Simulation summary

[PBE+D3(BJ)] Bi2Sb4Te9 (P-3m1), (0001)-plane biaxial strain: -4.5%: volume = 30.5 Å³ per atom
[MACE-MPA-0 (machine-learned potential)] Ta2LiNaS6 (Cmmm): volume = 20.8 Å³ per atom
[AM05] CoPt3SiGe3 (Pm): volume = 15.0 Å³ per atom
[r2SCAN+rVV10] In2BNAs2 (P3m1), 4.5 GPa: volume = 19.3 Å³ per atom